HgMg3Te2Se2 [Amm2]; WC (remark: doubtful: it includes the strain energy of another functional's geometry); energy of mixing from HgMg3Te4 and HgMg3Se4 in the Amm2 structure: 13.81 meV/atom